Simulation summary

Task: estimate the N12-SX result for Cd2STe [I-42d, tetragonal].
Answer: hole mass (harmonic mean over directions) 0.326 m_e

Task: estimate the rev-vdW-DF2 result for a two-dimensional (2D) nanosheet of Hf3S2Se2Te2 [C2, monoclinic] (1L).
Answer: hole mass (harmonic mean over directions) 0.186 m_e

Task: estimate the DFT-r2SCAN result for Br12Cs4Pb3Sn [I4/m, tetragonal].
Answer: hole mass (harmonic mean over directions) 0.205 m_e and energy of mixing from CsPbBr3 and CsSnBr3 in the P4/mbm structure 1.126 meV/atom

Q: What does DFT-PBEsol give for Br6KNa2Y [R3, rhombohedral] (remark: doubtful)?
A: The hole mass (harmonic mean over directions) is 1.443 m_e.

Q: What does DFT (LDA) give for F3KSn [R-3, rhombohedral]?
A: The hole mass (harmonic mean over directions) is 2.838 m_e.

Q: What does vdW-DF2 give for AlNbO4 [I41md, tetragonal]?
A: The hole mass (harmonic mean over directions) is 1.867 m_e.

Q: What does DFT-PBEsol give for Tl3In2I5 [C2/m] (remark: doubtful)?
A: The hole mass (harmonic mean over directions) is 0.295 m_e.

Q: What does AM05 give for CdHgMg2Te6Zn2 [C2, monoclinic]?
A: The hole mass (harmonic mean over directions) is 0.245 m_e and the energy of mixing from MgHgZnTe3 and MgCdZnTe3 in the Imm2 structure is 0.494 meV/atom.

Task: estimate the DFT-r2SCAN result for Cl6MgV2 [C2/m, monoclinic] (remark: not the ground state; doubtful).
Answer: hole mass (harmonic mean over directions) 5.510 m_e

Task: estimate the mBJ result for As2CsKMg2 [P4mm, tetragonal].
Answer: hole mass (harmonic mean over directions) 0.788 m_e

Q: What does DFT (LDA) give for KAgF6 [R-3m] (remark: doubtful)?
A: The hole mass (harmonic mean over directions) is 3.129 m_e.

Task: estimate the DFT-PBEsol result for As3Ga4InP2 [I-4m2, tetragonal].
Answer: hole mass (harmonic mean over directions) 0.103 m_e, shear modulus (Hill average) 42.17 GPa, Young's modulus (Hill average) 105.7 GPa, elastic constant C11 135.1 GPa and elastic constant C12 26.35 GPa